DFT results

| crystal | space group | case | method | remark | result |
|---|---|---|---|---|---|
| BiIn2Pd4SbZr4 | #82 | (001)-plane biaxial strain: +0.5% | vdW-DF2 | - | theoretical bandgap 0.5 eV |
| 4H-germanium | - | strained +4.5% in shear between [0001] and [11-20] | Tersoff (force field) | - | E_strain 7.596 meV per atom; tangential stress 2.367 GPa |
| Na3SSe3V | #160 | - | PET-OMat-S+D3(BJ) (machine-learned potential) | - | volume 41 Å³/atom |
| O6RuSrTe | #149 | (0001)-plane biaxial strain: -2.25%, cell clamped out of plane | HISS | - | largest atomic spin magnetic moment 1.375 Bohr magnetons |
| MnPd5Co6 | Cmmm | - | HSE | - | theoretical bandgap 0.0 eV |
| RhCu3Ag2 | Amm2 | - | BEEF-vdW | doubtful: it includes the strain energy of another functional's geometry | enthalpy of formation 0.1 eV per atom |
| Mo2N4VZr | #2 | - | PET-OMAD-S (machine-learned potential) | - | Debye temperature (elastic) 727.6 K |
| TlSe-type GaInTe2 | #140 | (100)-plane biaxial strain: -3% | GGA-PBEsol | - | E_strain 11.87 meV per atom; average in-plane stress (σ_xx + σ_yy)/2 (tensile > 0) -2.232 GPa |